RhPt₈ in I4/mmm, tetragonal, under uniaxial strain of -1.5% in the [001] direction | PBEsol | density of electronic states g(E) within roughly 0.2 eV on either side of the Fermi level: 1.832 states/eV per atom | E(ε) − E(0): 1.681 meV atom⁻¹ | applied uniaxial stress (σ > 0 for tension): -2.559 GPa
indium antimonide in P6̄m2, hexagonal | WC | density of electronic states g(E) within roughly 0.2 eV on either side of the Fermi level: 0.522 states/eV per atom | average Fermi velocity: 10.81 10⁵ m/s